DFT results

## amorphous SiO2 surface bearing 4.1 OH groups per nm², reaction O-H* + MoO2Br2 → O-MoO2Br* + HBr at a full inhibitor layer of acetic acid (bound by AcOH + OH* → C2H3O2* + H2O; 3.4 per nm²), 1.45 nm² supercell, gas pressure 10 Pa
transition-state theory on optB88-vdW//r²SCAN+rVV10 results
remark: not checked against measurements; one patch of a glass that a learned potential made; the slab has a lower form; with estimated vibrations
common logarithm of the net per-site reaction rate in s⁻¹ at 250 °C, competition from other reactions ignored: -6.7
common logarithm of the net per-site reaction rate in s⁻¹ at 400 °C, competition from other reactions ignored: -5.4
common logarithm of the net per-site reaction rate in s⁻¹ at 550 °C, competition from other reactions ignored: -4.6

## bare W(110) surface, reaction Ta(NtBu)(NMe2)3 → C10H26N4Ta* + H* (by C-H scission; Ta(NtBu)(NMe2)3 = (tert-butylimido)tris(dimethylamido)tantalum) at a full inhibitor layer of (dimethylamino)trimethylsilane (bound by SiMe3(NMe2) → SiC5H14N* + ½ H2; 2.0 per nm²), 1.48 nm² supercell, gas pressure 10 Pa
transition-state theory on optB88-vdW//r²SCAN+rVV10 results
remark: not checked against measurements; assumes that the H is carried off; the inhibitors move aside, over an unknown barrier; with estimated vibrations
common logarithm of the net per-site reaction rate in s⁻¹ at 150 °C, competition from other reactions ignored: -12.3
common logarithm of the net per-site reaction rate in s⁻¹ at 250 °C, competition from other reactions ignored: -11.3
common logarithm of the net per-site reaction rate in s⁻¹ at 350 °C, competition from other reactions ignored: -10.5

## bare Ru(0001) surface, reaction MeSH → CH3S* + H* (MeSH = methanethiol), 1.01 nm² supercell, gas pressure 10 Pa
transition-state theory on rev-vdW-DF2//r²SCAN+rVV10 results
remark: this method missed its lab check on sticking probabilities; with estimated vibrations
common logarithm of the net per-site reaction rate in s⁻¹ at 150 °C, competition from other reactions ignored: 4.6
common logarithm of the net per-site reaction rate in s⁻¹ at 250 °C, competition from other reactions ignored: 4.5
common logarithm of the net per-site reaction rate in s⁻¹ at 350 °C, competition from other reactions ignored: 4.5
common logarithm of the net per-site reaction rate in s⁻¹ at 450 °C, competition from other reactions ignored: 4.5

## amorphous Si3N4 with 4.3 NH2 and 4.3 NH per nm², reaction [C4H7O2]* + MoCl5 → Cl* + [C4H7O2]MoCl4 at a full inhibitor layer of butanoic acid (bound by nPrCOOH + NH2* → C4H7O2* + NH3; 4.3 per nm²), 1.16 nm² cell, gas at 10 Pa
transition-state theory on optB88-vdW//r²SCAN+rVV10 results
remark: not checked against measurements; a structure isn't fully relaxed; from a constrained structure, not a true saddle; its edge-sharing tetrahedra may be unusually reactive; its electronic state is in doubt; one patch of a glass that a learned potential made; other bonds change too; the final products' energy is unknown; the slab has a lower form; with estimated vibrations
common logarithm of the net per-site reaction rate in s⁻¹ at 250 °C, competition from other reactions ignored: -37.2
common logarithm of the net per-site reaction rate in s⁻¹ at 400 °C, competition from other reactions ignored: -29.4
common logarithm of the net per-site reaction rate in s⁻¹ at 550 °C, competition from other reactions ignored: -24.4

## Si0.5Ge0.5(100)-2×1 surface with one hydrogen atom bonded to each end of every dimer, reaction Si-H* + HfCl4 → Si-Cl* + HfHCl3, 1.22 nm² supercell, gas pressure 10 Pa
transition-state theory on optB88-vdW//r²SCAN+rVV10 results
remark: r2SCAN+rVV10 missed its lab check on sticking probabilities; one random arrangement of the alloy
common logarithm of the net per-site reaction rate in s⁻¹ at 150 °C, competition from other reactions ignored: -7.9
common logarithm of the net per-site reaction rate in s⁻¹ at 250 °C, competition from other reactions ignored: -6.2
common logarithm of the net per-site reaction rate in s⁻¹ at 350 °C, competition from other reactions ignored: -5.2
common logarithm of the net per-site reaction rate in s⁻¹ at 450 °C, competition from other reactions ignored: -4.5

## bare Mo(110), reaction MoCl5 → MoCl4* + Cl* at a full inhibitor layer of aniline (bound by aniline → C6H6N* + ½ H2; 2.6 per nm²), 1.54 nm² cell, gas at 10 Pa
transition-state theory on r²SCAN+rVV10 results
remark: not checked against measurements; each molecule is taken to wait as the bound ion; from a constrained structure, not a true saddle; the adsorbed precursor is ionized, so this holds only at about one per cell; the inhibitors move aside, over an unknown barrier; the top may be a constrained point on the way into the layer; with estimated vibrations
common logarithm of the net per-site reaction rate in s⁻¹ at 250 °C, competition from other reactions ignored: -11.9
common logarithm of the net per-site reaction rate in s⁻¹ at 400 °C, competition from other reactions ignored: -6.6
common logarithm of the net per-site reaction rate in s⁻¹ at 550 °C, competition from other reactions ignored: -3.7

## amorphous Al2O3 at 7.2 OH per nm² with surface O-MoOCl3* formed via O-H* + MoOCl4 → O-MoOCl3* + HCl, reaction MoOCl3* + H2 → MoHOCl2* + HCl, 1.11 nm² supercell, gas pressure 10 Pa
transition-state theory on HSE06-D3(BJ)//r²SCAN+rVV10 results
remark: not checked against measurements; one patch of a glass that a learned potential made; the slab has a lower form
common logarithm of the net per-site reaction rate in s⁻¹ at 150 °C, competition from other reactions ignored: -9.6
common logarithm of the net per-site reaction rate in s⁻¹ at 250 °C, competition from other reactions ignored: -7.3
common logarithm of the net per-site reaction rate in s⁻¹ at 350 °C, competition from other reactions ignored: -5.7
common logarithm of the net per-site reaction rate in s⁻¹ at 450 °C, competition from other reactions ignored: -4.6

## bare Ir(111) surface, reaction Ru(tmm)(CO)3 → Ru(tmm)(CO)2* + CO* (Ru(tmm)(CO)3 = tricarbonyl(trimethylenemethane)ruthenium), 1.02 nm² supercell, gas pressure 10 Pa
transition-state theory on optB88-vdW//r²SCAN+rVV10 results
remark: r2SCAN+rVV10 missed its lab check on sticking probabilities; the adsorbed molecule has a nearly broken bond
common logarithm of the net per-site reaction rate in s⁻¹ at 150 °C, competition from other reactions ignored: 4.2
common logarithm of the net per-site reaction rate in s⁻¹ at 250 °C, competition from other reactions ignored: 4.2
common logarithm of the net per-site reaction rate in s⁻¹ at 350 °C, competition from other reactions ignored: 4.1
common logarithm of the net per-site reaction rate in s⁻¹ at 450 °C, competition from other reactions ignored: 3.8

## bare TiN(100), reaction [C2H2N3]* + Ru(EtCp)2 → EtCp* + [C2H2N3]Ru(EtCp)* (Ru(EtCp)2 = bis(ethylcyclopentadienyl)ruthenium) at a full inhibitor layer of 1,2,4-triazole (bound by triazole → C2H2N3* + ½ H2; 5.6 per nm²), less one molecule per cell,, 1.78 nm² cell, gas at 10 Pa
transition-state theory on optB88-vdW//r²SCAN+rVV10 results
remark: not checked against measurements; a lower path may exist; from a constrained structure, not a true saddle; the final products' energy is unknown; with estimated vibrations
common logarithm of the net per-site reaction rate in s⁻¹ at 150 °C, competition from other reactions ignored: -55.5
common logarithm of the net per-site reaction rate in s⁻¹ at 250 °C, competition from other reactions ignored: -45.1
common logarithm of the net per-site reaction rate in s⁻¹ at 350 °C, competition from other reactions ignored: -38.0

## bare Cu(111), reaction Zr(NMe2)4 → C8H23N4Zr* + H* (by C-H scission; Zr(NMe2)4 = tetrakis(dimethylamido)zirconium) at a full inhibitor layer of butanethiol (bound by BuSH → C4H9S* + ½ H2; 6.1 per nm²), less one molecule per cell,, 1.48 nm² cell, gas at 10 Pa
transition-state theory on r²SCAN+rVV10 results
remark: not checked against measurements; a product has no bond to the surface, and might desorb; with estimated vibrations
common logarithm of the net per-site reaction rate in s⁻¹ at 150 °C, competition from other reactions ignored: -29.6
common logarithm of the net per-site reaction rate in s⁻¹ at 250 °C, competition from other reactions ignored: -24.8
common logarithm of the net per-site reaction rate in s⁻¹ at 350 °C, competition from other reactions ignored: -21.5

## amorphous HfO2 surface bearing 6.7 OH groups per nm², reaction HfCl4 → HfCl3* + Cl* at a full inhibitor layer of butylphosphonic acid (bound by BuPO3H2 + OH* → PC4H10O3* + H2O; 3.3 per nm²), 1.19 nm² supercell, gas pressure 10 Pa
transition-state theory on r²SCAN+rVV10 results
remark: not checked against measurements; a lower path may exist; from a constrained structure, not a true saddle; one patch of a glass that a learned potential made; the product can fall back, so it assumes a further step that takes 1 s; the top may be a constrained point on the way into the layer; with estimated vibrations
common logarithm of the net per-site reaction rate in s⁻¹ at 150 °C, competition from other reactions ignored: -0.8
common logarithm of the net per-site reaction rate in s⁻¹ at 250 °C, competition from other reactions ignored: -2.1
common logarithm of the net per-site reaction rate in s⁻¹ at 350 °C, competition from other reactions ignored: -3.9